With r2SCAN+rVV10, we obtain for a neutral Mn-on-Ge antisite in inverse Heusler Mn2CoGe (space group F-43m) (32-atom cell, from the pure elements) (remark: doubtful: it includes the strain energy of another functional's geometry) a ΔEf of 0.65 eV.
With DFT-LDA, we obtain for neutral interstitial Zn (Zn_i) in zinc metastannate (space group R32) (40-atom simulation cell, with respect to the elemental phases) (remark: doubtful: it includes the strain energy of another functional's geometry) a ΔEf of 2.29 eV.